Simulation summary

When NbPSe (Immm) (wavelength: 555, thickness: 200) is calculated with PBEsol, for the best-conducting or the mean polarisation (remark: above a zero of ε1 at 0.70 eV that is too damped to count), the lowest plasmon energy for the electric field along the most conductive direction or averaged over directions is 20.17 eV. When the scandium cobalt silicide Sc2Co3Si5 (No. 15) is calculated with r²SCAN, for the best-conducting or the mean polarisation (remark: above a zero of ε1 at 0.50 eV that is too damped to count), the lowest plasmon energy for the electric field along the most conductive direction or averaged over directions is 19.10 eV. When TiCoGa5 intermetallic (No. 123) is calculated with r²SCAN, for the best-conducting or the mean polarisation (remark: above a zero of ε1 at 1.44 eV that is too damped to count), the lowest plasmon energy for the electric field along the most conductive direction or averaged over directions is 15.37 eV. We ran r²SCAN, for the best-conducting or the mean polarisation on the potassium niobium oxide K4Nb15O24 (No. 12) (remark: above a zero of ε1 at 1.25 eV that is too damped to count) and found that its lowest plasmon energy for the electric field along the most conductive direction or averaged over directions is 12.63 eV. When FeSiB (No. 63) is calculated with r²SCAN, for the best-conducting or the mean polarisation (remark: above a zero of ε1 at 1.89 eV that is too damped to count), the lowest plasmon energy for the electric field along the most conductive direction or averaged over directions is 21.79 eV. When Mg2MnGa3 intermetallic (No. 63) is calculated with r²SCAN, for the best-conducting or the mean polarisation, the lowest plasmon energy for the electric field along the most conductive direction or averaged over directions is 14.16 eV. When Mn2CoGa (Imm2) is calculated with r²SCAN, for the best-conducting or the mean polarisation (remark: above a zero of ε1 at 0.97 eV that is too damped to count), the lowest plasmon energy for the electric field along the most conductive direction or averaged over directions is 15.28 eV. We ran r²SCAN, for the best-conducting or the mean polarisation on the manganese iron germanide Mn4FeGe (No. 12) (wavelength: 633, thickness: 10) (remark: above a zero of ε1 at 0.50 eV that is too damped to count) and found that its lowest plasmon energy for the electric field along the most conductive direction or averaged over directions is 15.73 eV. When the manganese cobalt phosphide MnCoP (No. 62) is calculated with r²SCAN, for the best-conducting or the mean polarisation (remark: above a zero of ε1 at 0.29 eV that is too damped to count), the lowest plasmon energy for the electric field along the most conductive direction or averaged over directions is 22.19 eV. When Pd2SbTe (P-6m2) (wavelength: 633, thickness: 10) is calculated with r²SCAN, for the best-conducting or the mean polarisation (remark: above a zero of ε1 at 3.82 eV that is too damped to count), the lowest plasmon energy for the electric field along the most conductive direction or averaged over directions is 16.76 eV. We ran r²SCAN, for the best-conducting or the mean polarisation on D03 trimanganese silicide (remark: above a zero of ε1 at 0.78 eV that is too damped to count) and found that its lowest plasmon energy for the electric field along the most conductive direction or averaged over directions is 21.37 eV. We ran r²SCAN, for the best-conducting or the mean polarisation on PrNdSb2 (R-3m) (remark: above a zero of ε1 at 0.47 eV that is too damped to count) and found that its lowest plasmon energy for the electric field along the most conductive direction or averaged over directions is 9.77 eV. We ran r²SCAN, for the best-conducting or the mean polarisation on TiPdGe (P-62m) (remark: above a zero of ε1 at 0.15 eV that is too damped to count) and found that its lowest plasmon energy for the electric field along the most conductive direction or averaged over directions is 17.71 eV. We ran r²SCAN, for the best-conducting or the mean polarisation on cubic NaWO3 and found that its lowest plasmon energy for the electric field along the most conductive direction or averaged over directions is 2.58 eV. When the iron gallium silicide Fe3GaSi2 (No. 191) (wavelength: 413, thickness: 10) is calculated with r²SCAN, for the best-conducting or the mean polarisation (remark: above a zero of ε1 at 0.47 eV that is too damped to count), the lowest plasmon energy for the electric field along the most conductive direction or averaged over directions is 19.68 eV. We ran r²SCAN, for the best-conducting or the mean polarisation on A15 V3As (No. 223) (remark: above a zero of ε1 at 0.31 eV that is too damped to count) and found that its lowest plasmon energy for the electric field along the most conductive direction or averaged over directions is 21.38 eV.